crystal	case	functional	remark	log10 rate constant (s⁻¹) at 100 °C for the lowest-barrier vacancy migration step, q = +2	log10 rate constant (s⁻¹) at 250 °C for the lowest-barrier vacancy migration step, q = +2	log10 rate constant (s⁻¹) at 400 °C for the lowest-barrier vacancy migration step, q = +2
oxygen vacancy (V_O) in low-density amorphous InGaZnO$_{4}$ (ρ = 5.53 g/cm³)	site-averaged	HSE06 + transition-state theory with r²SCAN prefactors	a learned potential made the glass; not checked against measurements	3.7	6.3	7.8